First-principles data

InGa2AlSb4 (C2/m) / MACE-MPA-0 (machine-learned potential) / min. optical phonon freq. at Γ (imag. as negative) 43.85 1/cm